compound, symmetry, theory, result
rhombohedral AlAu4Cu2Sb, R-3m, r2SCAN, bare Drude plasma energy 6.51 eV; smallest principal value of unscreened ħω_p 6.40 eV; lowest plasmon excitation energy 11.82 eV; plasmonic quality factor −ε1/ε2 at 633 nm 1.2; αs (opaque sample) 25 %; luminous transmittance T_lum for a 10 nm thin film 28 %
Ca3Ir4Si4, I-43m, r2SCAN, bare Drude plasma energy 2.25 eV; lowest plasmon excitation energy 17.47 eV; plasmonic quality factor −ε1/ε2 at 633 nm 0.09; αs (opaque sample) 51 %; luminous transmittance T_lum for a 10 nm thin film 45 %; mean imaginary part of the interband dielectric function from 800 to 2500 nm 33